DFT (PBEsol) run on CoNi3Cu2 [P-3m1], (0001) surface plane, 12.2 Å slab finished: magnetic moment = 0.5 μB per atom
DFT (PBEsol) run on germanium diselenide [I-42d], point defect Zn_Ge, 1/10 substitution (remark: doubtful) finished: substitution energy = 1.0 eV